## Bi2Fe4O9 in Pbam, Mg substituting for Bi, 1 in 4
DFT (r2SCAN) results
remark: not the ground state
net spin moment of the cell: 39 μB
largest spin moment on one atom: 4.030 μB

## (10-10) Pd5Mo surface in P-62m, t_film = 16.5 Å
DFT (r2SCAN) results
surface energy: 1.85 J/m2